Simulation summary

PBE0-D3(BJ) run on gas-phase reaction InMe2(SiH3) → InMe2 + SiH3 finished: reactant In-Si distance to the leaving group = 2.586 Å, total bond order to the leaving ligand (Wiberg-Mayer analysis) = 0.92, k_rel (relaxed force constant) of the bond undergoing dissociation = 114 N/m, Q_Bader(L), L = leaving ligand, reactant geometry = -0.20 e, unrelaxed electronic dissociation energy = 266 kJ mol⁻¹